With HSE06 hybrid DFT, we obtain for monoclinic (P21/c) HfO2 with Sn on 3.12% of the cation sites and uncompensated vacancies on 1.56% of the O sites (stress-free, one quasi-random Hf31SnO63 cell) (remark: not checked against measurements) a smallest of the three pseudocubic lattice parameters of 5.117 Å, a length of the middle pseudocubic axis of 5.181 Å and a longest edge of the pseudocubic cell of 5.303 Å.
With r2SCAN meta-GGA, we obtain for antipolar orthorhombic Hf0.5Zr0.5O2 (space group Pbca) with substitutional silicon at 6.25% of cation sites and charge-uncompensated vacancies at 3.12% of O sites (fully relaxed, single Hf15Zr15Si2O62 SQS) (remark: not checked against measurements) a smallest of the three pseudocubic lattice parameters of 5.027 Å, a length of the middle pseudocubic axis of 5.082 Å and a longest edge of the pseudocubic cell of 5.228 Å.
Calculations on antipolar orthorhombic Pbca Hf0.5Zr0.5O2 with a scandium cation fraction of 6.25% and a compensating oxygen-vacancy concentration of 1.56% of O sites (lattice-matched to the polar phase's (001) plane under -2% biaxial strain, own minimum-energy orientation, cation disorder from a single Hf15Zr15Sc2O63 SQS) with r2SCAN meta-GGA (remark: not checked against measurements) yield a smallest of the three pseudocubic lattice parameters of 4.950 Å, a length of the middle pseudocubic axis of 5.152 Å and a longest edge of the pseudocubic cell of 5.254 Å.
With DFT (PBEsol), we obtain for Ga-doped tetragonal (P42/nmc) ZrO2 with Ga on 6.25% of cation sites and compensating vacancies on 1.56% of O sites (lattice-matched to the polar phase's (111) plane under -3% biaxial strain, own minimum-energy orientation, cation disorder from a single Zr30Ga2O63 SQS) (remark: not checked against measurements; the tetragonal cell is distorted, and is tetragonal only on average) a smallest of the three pseudocubic lattice parameters of 5.051 Å, a length of the middle pseudocubic axis of 5.061 Å and a longest edge of the pseudocubic cell of 5.220 Å.
With HSE06 hybrid DFT, we obtain for Gd-doped tetragonal (P42/nmc) Hf0.5Zr0.5O2 with Gd on 18.8% of cation sites and compensating vacancies on 4.69% of O sites (fully relaxed, single Hf13Zr13Gd6O61 SQS) (remark: not checked against measurements; the tetragonal cell is distorted, and is tetragonal only on average; nearer to cubic than to tetragonal) a smallest of the three pseudocubic lattice parameters of 5.148 Å, a length of the middle pseudocubic axis of 5.158 Å and a longest edge of the pseudocubic cell of 5.158 Å.
With DFT-LDA, we obtain for tetragonal (P42/nmc) ZrO2 with Y on 6.25% of the cation sites and compensating vacancies on 1.56% of the O sites (clamped to the polar phase's (001) plane at -2% biaxial strain, in its own lowest orientation, one quasi-random Zr30Y2O63 cell) (remark: not checked against measurements) a smallest of the three pseudocubic lattice parameters of 4.931 Å, a length of the middle pseudocubic axis of 5.081 Å and a longest edge of the pseudocubic cell of 5.116 Å.
Calculations on Ba-doped tetragonal (P42/nmc) HfO2 with Ba on 3.12% of cation sites and compensating vacancies on 1.56% of O sites (lattice-matched to the polar phase's (111) plane under +1% biaxial strain, own minimum-energy orientation, cation disorder from a single Hf31BaO63 SQS) with DFT-LDA (remark: not checked against measurements; the tetragonal cell is distorted, and is tetragonal only on average) yield a smallest of the three pseudocubic lattice parameters of 5.062 Å, a length of the middle pseudocubic axis of 5.067 Å and a longest edge of the pseudocubic cell of 5.086 Å.
Calculations on tetragonal (P42/nmc) ZrO2 with Cd on 3.12% of the cation sites and compensating vacancies on 1.56% of the O sites (stress-free, one quasi-random Zr31CdO63 cell) with r2SCAN+rVV10 (remark: not checked against measurements) yield a smallest of the three pseudocubic lattice parameters of 5.089 Å, a length of the middle pseudocubic axis of 5.089 Å and a longest edge of the pseudocubic cell of 5.194 Å.
With r2SCAN meta-GGA, we obtain for antipolar orthorhombic Pbca ZrO2 with a calcium cation fraction of 3.12% and a compensating oxygen-vacancy concentration of 1.56% of O sites (lattice-matched to the polar phase's (111) plane under -2% biaxial strain, own minimum-energy orientation, cation disorder from a single Zr31CaO63 SQS) (remark: not checked against measurements) a smallest of the three pseudocubic lattice parameters of 5.022 Å, a length of the middle pseudocubic axis of 5.087 Å and a longest edge of the pseudocubic cell of 5.240 Å.
With r2SCAN+rVV10, we obtain for Zn-doped tetragonal (P42/nmc) Hf0.5Zr0.5O2 with Zn on 3.12% of cation sites and compensating vacancies on 1.56% of O sites (lattice-matched to the polar phase's (111) plane under -2% biaxial strain, own minimum-energy orientation, cation disorder from a single Zr16Hf15ZnO63 SQS) (remark: not checked against measurements; the tetragonal cell is distorted, and is tetragonal only on average) a smallest of the three pseudocubic lattice parameters of 5.070 Å, a length of the middle pseudocubic axis of 5.082 Å and a longest edge of the pseudocubic cell of 5.221 Å.
Calculations on monoclinic (P21/c) HfO2 with Ce on 6.25% of the cation sites (clamped to the polar phase's (111) plane at 0% biaxial strain, in its own lowest orientation, one quasi-random Hf30Ce2O64 cell) with r2SCAN meta-GGA (remark: not checked against measurements; the monoclinic phase is strongly distorted) yield a smallest of the three pseudocubic lattice parameters of 5.078 Å, a length of the middle pseudocubic axis of 5.199 Å and a longest edge of the pseudocubic cell of 5.427 Å.
With r2SCAN meta-GGA, we obtain for tetragonal P42/nmc ZrO2 with In and Nb substituting 12.5% and 12.5% of the cations, respectively (fully relaxed, single Zr24In4Nb4O64 SQS) (remark: not checked against measurements) a smallest of the three pseudocubic lattice parameters of 5.090 Å, a length of the middle pseudocubic axis of 5.093 Å and a longest edge of the pseudocubic cell of 5.280 Å.
With r2SCAN+rVV10, we obtain for Be-doped tetragonal (P42/nmc) HfO2 with Be on 3.12% of cation sites and compensating vacancies on 1.56% of O sites (lattice-matched to the polar phase's (001) plane under -2% biaxial strain, own minimum-energy orientation, cation disorder from a single Hf31BeO63 SQS) (remark: not checked against measurements; the tetragonal cell is distorted, and is tetragonal only on average) a smallest of the three pseudocubic lattice parameters of 4.932 Å, a length of the middle pseudocubic axis of 5.103 Å and a longest edge of the pseudocubic cell of 5.127 Å.
With DFT (PBEsol), we obtain for antipolar orthorhombic Pbca HfO2 with an ytterbium cation fraction of 6.25% and a compensating oxygen-vacancy concentration of 1.56% of O sites (fully relaxed, single Hf30Yb2O63 SQS) (remark: not checked against measurements) a smallest of the three pseudocubic lattice parameters of 5.004 Å, a length of the middle pseudocubic axis of 5.071 Å and a longest edge of the pseudocubic cell of 5.228 Å.
With DFT (PBEsol), we obtain for tetragonal ZrO2 (P42/nmc) (lattice-matched to the polar phase's (111) plane under 0% biaxial strain, in its own preferred orientation by energy) (remark: not checked against measurements) a smallest of the three pseudocubic lattice parameters of 5.068 Å, a length of the middle pseudocubic axis of 5.070 Å and a longest edge of the pseudocubic cell of 5.192 Å.
Calculations on the antipolar Pbca phase of Hf0.5Zr0.5O2 with 6.25% cation-site Gd and 3.12% anion-site F substitution (fully relaxed, single Hf15Zr15Gd2O62F2 SQS) with r2SCAN+rVV10 (remark: not checked against measurements) yield a smallest of the three pseudocubic lattice parameters of 5.035 Å, a length of the middle pseudocubic axis of 5.096 Å and a longest edge of the pseudocubic cell of 5.262 Å.